At the LDA level, CsH₂N [Cm] (remark: without LO-TO splitting) shows a highest zone-center phonon of 3413 cm⁻¹.